We ran r2SCAN on C₃Mo₂V₂ in C2/m, #12 and found that its second-order elastic constant C44 is 146 GPa, its second-order elastic constant C55 is 170 GPa, its second-order elastic constant C66 is 169 GPa, its second-order elastic constant C15 is 24.4 GPa, its second-order elastic constant C25 is 4.0 GPa and its second-order elastic constant C35 is 71.7 GPa. When Au₂Ca₂Zn₃ in C2/m, #12 is calculated with r2SCAN, the second-order elastic constant C46 is -0.9 GPa. We ran r2SCAN on Bi₂CaO₈Ta in Cmmm, #65 and found that its second-order elastic constant C11 is 343 GPa, its second-order elastic constant C12 is 2.8 GPa, its second-order elastic constant C13 is 96.8 GPa, its second-order elastic constant C22 is 291 GPa, its second-order elastic constant C23 is 103 GPa and its second-order elastic constant C33 is 312 GPa. When Co₂GeO₃ in P1̄, #2 is calculated with r2SCAN+U, the second-order elastic constant C24 is -1.9 GPa, the second-order elastic constant C25 is -7.5 GPa, the second-order elastic constant C26 is 4.8 GPa, the second-order elastic constant C34 is 8.9 GPa, the second-order elastic constant C35 is -14.5 GPa and the second-order elastic constant C36 is 4.5 GPa. We ran r2SCAN+U on LaFeWO6 in Pc and found that its second-order elastic constant C11 is 267 GPa, its second-order elastic constant C12 is 129 GPa, its second-order elastic constant C13 is 138 GPa, its second-order elastic constant C22 is 259 GPa, its second-order elastic constant C23 is 108 GPa and its second-order elastic constant C33 is 270 GPa. We ran r2SCAN on GaLa₂Si₂ in C2/m, #12 and found that its second-order elastic constant C44 is 70.2 GPa, its second-order elastic constant C55 is 36.3 GPa, its second-order elastic constant C66 is 43.0 GPa, its second-order elastic constant C15 is -11.7 GPa, its second-order elastic constant C25 is 6.2 GPa and its second-order elastic constant C35 is -8.8 GPa. We ran r2SCAN+rVV10 on CaS₁₆Ti₈ in P3̄m1, #164 and found that its second-order elastic constant C11 is 145 GPa, its second-order elastic constant C12 is 32.6 GPa, its second-order elastic constant C13 is 14.7 GPa, its second-order elastic constant C33 is 54.8 GPa, its second-order elastic constant C44 is 15.7 GPa and its second-order elastic constant C14 is -0.9 GPa. When Ag₄Ca₃Si₂ in C2/m, #12 is calculated with r2SCAN, the second-order elastic constant C11 is 89.4 GPa, the second-order elastic constant C12 is 45.1 GPa, the second-order elastic constant C13 is 35.0 GPa, the second-order elastic constant C22 is 117 GPa, the second-order elastic constant C23 is 47.1 GPa and the second-order elastic constant C33 is 87.7 GPa. When Y2Ni2In in P4/mbm is calculated with r2SCAN, the second-order elastic constant C11 is 127 GPa, the second-order elastic constant C12 is 70.1 GPa, the second-order elastic constant C13 is 69.3 GPa, the second-order elastic constant C33 is 116 GPa, the second-order elastic constant C44 is 50.6 GPa and the second-order elastic constant C66 is 45.6 GPa. When Sc5Ru3 in P4/mmm is calculated with r2SCAN, the second-order elastic constant C11 is 226 GPa, the second-order elastic constant C12 is 54.8 GPa, the second-order elastic constant C13 is 58.3 GPa, the second-order elastic constant C33 is 110 GPa, the second-order elastic constant C44 is 42.0 GPa and the second-order elastic constant C66 is 37.7 GPa. When AlCsO₄Si in Pna2₁, #33 is calculated with r2SCAN, the second-order elastic constant C11 is 51.0 GPa, the second-order elastic constant C12 is 44.7 GPa, the second-order elastic constant C13 is 39.4 GPa, the second-order elastic constant C22 is 101 GPa, the second-order elastic constant C23 is 23.2 GPa and the second-order elastic constant C33 is 129 GPa. When Mg5Si3 in I4/mcm is calculated with r2SCAN, the second-order elastic constant C11 is 101 GPa, the second-order elastic constant C12 is 61.7 GPa, the second-order elastic constant C13 is 31.6 GPa, the second-order elastic constant C33 is 77.6 GPa, the second-order elastic constant C44 is 15.4 GPa and the second-order elastic constant C66 is 51.1 GPa. When Al₁₁CaRh in C2/m, #12 is calculated with r2SCAN, the second-order elastic constant C11 is 167 GPa, the second-order elastic constant C12 is 56.4 GPa, the second-order elastic constant C13 is 61.5 GPa, the second-order elastic constant C22 is 171 GPa, the second-order elastic constant C23 is 68.9 GPa and the second-order elastic constant C33 is 117 GPa. When Sm3Co6Sn5 in Immm is calculated with r2SCAN, the second-order elastic constant C11 is 174 GPa, the second-order elastic constant C12 is 57.4 GPa, the second-order elastic constant C13 is 71.4 GPa, the second-order elastic constant C22 is 135 GPa, the second-order elastic constant C23 is 55.4 GPa and the second-order elastic constant C33 is 155 GPa. We ran r2SCAN on Ir6CuGa5 in Cmmm and found that its second-order elastic constant C44 is 105 GPa, its second-order elastic constant C55 is 109 GPa and its second-order elastic constant C66 is 82.3 GPa. When pseudo-hollandite Cr₅RbSe₈ is calculated with r2SCAN, the second-order elastic constant C44 is 32.3 GPa, the second-order elastic constant C55 is 26.1 GPa, the second-order elastic constant C66 is 34.2 GPa, the second-order elastic constant C15 is 3.9 GPa, the second-order elastic constant C25 is 5.8 GPa and the second-order elastic constant C35 is 12.0 GPa. When MgNb2O6 in P21/c is calculated with r2SCAN, the second-order elastic constant C46 is 0.3 GPa. When Ir₈NiRh₂ in C2/m, #12 is calculated with r2SCAN, the second-order elastic constant C11 is 625 GPa, the second-order elastic constant C12 is 236 GPa, the second-order elastic constant C13 is 170 GPa, the second-order elastic constant C22 is 541 GPa, the second-order elastic constant C23 is 240 GPa and the second-order elastic constant C33 is 618 GPa. We ran r2SCAN on Ba₂In₃Pt in Cm, #8 and found that its second-order elastic constant C44 is 23.8 GPa, its second-order elastic constant C55 is 14.7 GPa, its second-order elastic constant C66 is 19.5 GPa, its second-order elastic constant C15 is -9.0 GPa, its second-order elastic constant C25 is 9.7 GPa and its second-order elastic constant C35 is -6.5 GPa. When Cu₁₃Si₂ in P1̄, #2 is calculated with r2SCAN, the second-order elastic constant C44 is 42.2 GPa, the second-order elastic constant C55 is 64.2 GPa, the second-order elastic constant C66 is 48.1 GPa, the second-order elastic constant C14 is 0.1 GPa, the second-order elastic constant C15 is 5.7 GPa and the second-order elastic constant C16 is -29.7 GPa. We ran r2SCAN on Gd₅Ir₂ in C2/c, #15 and found that its second-order elastic constant C46 is 0.5 GPa. When As₂GeHf₃Ru₃ in P6̄2m, #189 is calculated with r2SCAN, the second-order elastic constant C11 is 339 GPa, the second-order elastic constant C12 is 138 GPa, the second-order elastic constant C13 is 157 GPa, the second-order elastic constant C33 is 306 GPa and the second-order elastic constant C44 is 94.9 GPa. When TiAl7 in Fm-3m is calculated with r2SCAN, the second-order elastic constant C11 is 142 GPa, the second-order elastic constant C12 is 82.1 GPa and the second-order elastic constant C44 is 37.9 GPa. When ordered Sr₀.₅Ca₁.₅Pt in Pmc2₁, #26 is calculated with r2SCAN, the second-order elastic constant C11 is 61.3 GPa, the second-order elastic constant C12 is 42.0 GPa, the second-order elastic constant C13 is 36.7 GPa, the second-order elastic constant C22 is 74.6 GPa, the second-order elastic constant C23 is 32.3 GPa and the second-order elastic constant C33 is 69.3 GPa.